Simulation summary

| Formula | Case | Theory | Remark | Result |
|---|---|---|---|---|
| H interstitial in amorphous In-Si-Zn-O (In:Si:Zn = 3:1:2) | sample #6 (145 atoms), Fermi level at the CBM, relative to ½H2 | HISS | a learned potential made the glass; not checked against measurements | lowest defect formation energy over all sites, charge state +1 -0.64 eV; defect formation energy at the lowest-energy site (q = -1, only the hydride counted for q = -1) 0.00 eV |
| interstitial hydrogen in amorphous tin zinc oxide (Sn:Zn = 1:2) | sample #4 (154 atoms), Fermi level at the CBM, relative to ½H2 | DD-PBE0 | a learned potential made the glass; not checked against measurements | lowest defect formation energy over all sites, charge state +1 -0.73 eV; defect formation energy at the lowest-energy site (q = -1, only the hydride counted for q = -1) 0.43 eV |
| H interstitial in amorphous In-Ga-Zn-O (In:Ga:Zn = 1:3:2) | sample #2 (168 atoms), Fermi level at the CBM, relative to ½H2 | DD-PBE0 | a learned potential made the glass; not checked against measurements; includes a lasting rearrangement of the glass | energy of formation at the most favourable site as a hydroxyl group with two neighbouring trapped electrons (charge -1) -0.24 eV |
| H interstitial in amorphous In-Ga-Zn-O (In:Ga:Zn = 3:2:1) | sample #8 (174 atoms), Fermi level at the CBM, relative to ½H2 | DD-PBE0 | a learned potential made the glass; not checked against measurements; includes a lasting rearrangement of the glass | energy of formation at the most favourable site as a hydroxyl group with two neighbouring trapped electrons (charge -1) -0.34 eV |